compound & symmetry & system & method & ΔE_sub [eV] \\
\hline
BaCu2Si & R-3m & Ni_Cu center, 1 in 16 & r²SCAN+rVV10 & -0.33 \\